ordered Ac2Te2.5S0.5 (P21/m, No. 11) / hybrid DFT (HSE06) / calculated least direct gap 1.05 eV
Rb2InBr5 (Cmcm) / hybrid DFT (HSE06) / calculated least direct gap 3.34 eV
Li3AlF6 (R3) / DFT (r2SCAN) / calculated least direct gap 9.59 eV
K2SnBi2 (Ibam, No. 72) / hybrid DFT (HSE06) / calculated least direct gap 0.77 eV
TaOF3 (Immm, No. 71) / r2SCAN+rVV10 / calculated least direct gap 3.39 eV
NBrCl4 (R3m, No. 160) / r2SCAN+D4 / calculated least direct gap 2.07 eV
NaLu2NbO6 (Pnnm) / hybrid DFT (HSE06) / calculated least direct gap 5.00 eV / density 6.97 g/cm³
CsBiS2 (R-3m, No. 166) / hybrid DFT (HSE06) / calculated least direct gap 2.36 eV; vs experimental value: CsBiS2 (β, CsSbS2 type, P21/c): band gap = 1.43 eV
Na2CdSe2 (C2/m) / hybrid DFT (HSE06) / calculated least direct gap 2.11 eV / density 3.94 g/cm³
ZrSnO4 (P2/c, No. 13) / hybrid DFT (HSE06) / calculated least direct gap 5.42 eV
TlCuO (I-4m2, No. 119) / hybrid DFT (HSE06) / calculated least direct gap 1.57 eV
Ba2CrOsO6 (P63mc, No. 186) / r2SCAN+U / calculated least direct gap 1.95 eV
K2ZrSnS4 (P2/c, No. 13) / hybrid DFT (HSE06) / calculated least direct gap 1.94 eV
Tl2MnF6 (Fm-3m, No. 225) / r2SCAN+U / calculated least direct gap 2.87 eV
CsLi2TaS4 (Ama2, No. 40) / hybrid DFT (HSE06) / calculated least direct gap 3.83 eV
NbBr2Cl2 (Immm, No. 71) / hybrid DFT (HSE06) / calculated least direct gap 2.04 eV